beta-Ga2O3, H-Ca pair (H_{i}–Ca_{Ga}), charge 0, on the Ga site with 6 O at 1.94 to 2.07 Å, atom: Ca with 6 O at 2.15 to 2.32 Å, part of the defect by PBEsol ΔSCF on r2SCAN geometries (remark: such values missed their lab check, which had only other elements) → Ca 2p BE shift referenced to the calcium-on-gallium defect with charge -1 0.76 eV
monoclinic HfO2 [P21/c, No. 14], F-Ca pair (F_{O}–Ca_{Hf}), charge -1, on the O site with 3 Hf at 2.04 to 2.14 Å, atom: Ca with 6 O at 2.19 to 2.38 Å and 1 F at 2.24 Å, part of the defect by PBEsol ΔSCF on r2SCAN geometries (remark: such values missed their lab check, which had only other elements) → Ca 2p BE shift referenced to the calcium-on-hafnium defect with charge -2 0.50 eV